Calculated properties

| formula | space group | system | method | remark | result |
|---|---|---|---|---|---|
| Zn2PdCa2 | No. 12 | - | GGA-PBEsol | - | density of states within about 0.4 eV of the Fermi level 0.525 states/eV per atom |
| LaRh2ZnIn2 | Cccm | - | r²SCAN | doubtful | density of states within about 0.4 eV of the Fermi level 0.619 states/eV per atom |
| PtPdCoNi3 | R3m | - | r²SCAN | - | density of states within about 0.4 eV of the Fermi level 1.055 states/eV per atom; spin polarisation near the Fermi level -75.53 %; highest zone-centre vibration of the computed cell 404.3 cm⁻¹; largest spin moment on one atom 2.154 μB |
| LiCuHgPbTe4 | I-4 | - | optB86b-vdW | - | density of states within about 0.4 eV of the Fermi level 0.327 states/eV per atom |
| InRh2Cd | No. 166 | in the MnRh2In lattice | r²SCAN | - | density of states within about 0.4 eV of the Fermi level 0.326 states/eV per atom; highest zone-centre vibration of the computed cell 218.8 cm⁻¹ |
| AlCoRhNi | Pmmm | - | N12 | - | density of states within about 0.4 eV of the Fermi level 1.304 states/eV per atom; spin polarisation near the Fermi level -30.07 %; largest spin moment on one atom 1.110 μB |
| PdIrO4 | No. 65 | - | HSE | - | density of states within about 0.4 eV of the Fermi level 0.128 states/eV per atom; spin polarisation near the Fermi level -17.60 %; largest spin moment on one atom 0.582 μB |
| NbNiB4 | Cmmm | on the lattice of ZrNiB4 | HSE | - | density of states within about 0.4 eV of the Fermi level 0.274 states/eV per atom |
| AuPd2Zr | No. 69 | - | AM05 | - | density of states within about 0.4 eV of the Fermi level 0.338 states/eV per atom |
| FeGa2Zr6N3 | No. 12 | - | PBEsol+SOC | - | density of states within about 0.4 eV of the Fermi level 0.506 states/eV per atom; largest spin moment on one atom 2.406 μB; largest orbital moment on one atom, in size 0.083 μB |
| Ga2ZnAgLa | No. 22 | - | r²SCAN+SOC | - | density of states within about 0.4 eV of the Fermi level 0.384 states/eV per atom |
| Ga2NiCoGe2 | No. 115 | - | HSE | - | density of states within about 0.4 eV of the Fermi level 0.359 states/eV per atom; energy of mixing from CoGaGe and NiGaGe in the P4/nmm structure 77.78 meV/atom |
| Pt2NbTaS6Se2 | No. 8 | ε_biax = -4.5% in the (001) plane, all other strains zero | rMS-RPBEl | - | density of states within about 0.4 eV of the Fermi level 0.346 states/eV per atom |
| Ni4Cr | No. 87 | - | optB88-vdW | - | density of states within about 0.4 eV of the Fermi level 1.433 states/eV per atom |
| Pd6Sc2ZrMg3 | No. 71 | - | GGA-PBEsol | - | density of states within about 0.4 eV of the Fermi level 0.600 states/eV per atom; shear modulus (Hill average) 36.27 GPa; Young's modulus (Hill average) 98.78 GPa; Poisson's ratio (Hill average) 0.362; longitudinal speed of sound in a polycrystal 4.758 km/s; transverse speed of sound in a polycrystal 2.214 km/s |
| HfZr3Se6Te2 | P3m1 | -1.5% biaxial strain in the (0001) plane | r²SCAN+D3(BJ) | - | density of states within about 0.4 eV of the Fermi level 0.195 states/eV per atom; energy relative to the unstrained cell 4.710 meV/atom; mean in-plane stress, positive in tension -1.968 GPa |
| SnInAg10 | No. 12 | under biaxial strain of -3% in the (001) plane | HSE | doubtful | density of states within about 0.4 eV of the Fermi level 0.258 states/eV per atom; energy relative to the unstrained cell 3.893 meV/atom |
| Ni3Pt6CoFe2 | No. 12 | - | r²SCAN | - | density of states within about 0.4 eV of the Fermi level 0.649 states/eV per atom; spin polarisation near the Fermi level -54.50 %; largest spin moment on one atom 3.473 μB; energy of mixing from FePt2Ni and CoPt2Ni in the P4/mmm structure -1.058 meV/atom |
| CrMo2W | No. 99 | - | r²SCAN | - | density of states within about 0.4 eV of the Fermi level 0.565 states/eV per atom |
| BiY6O12 | No. 148 | -1.6% strain applied along the [0001] axis | r²SCAN+SOC | - | density of states within about 0.4 eV of the Fermi level 0.572 states/eV per atom; energy relative to the unstrained cell 2.391 meV/atom; uniaxial stress, positive in tension -3.461 GPa |
| Sc3Ru2Au | P4/mmm | - | r²SCAN+SOC | - | density of states within about 0.4 eV of the Fermi level 0.389 states/eV per atom |
| Ni2NbW6Ta3 | No. 71 | - | HSE | - | density of states within about 0.4 eV of the Fermi level 0.617 states/eV per atom |
| PbTi8Ge3 | No. 44 | - | HISS | - | density of states within about 0.4 eV of the Fermi level 0.387 states/eV per atom |
| W6Nb4MoTa | No. 139 | - | optB88-vdW | - | density of states within about 0.4 eV of the Fermi level 0.595 states/eV per atom; energy of mixing from TaNb2W3 and MoNb2W3 in the P4/mmm structure -0.758 meV/atom |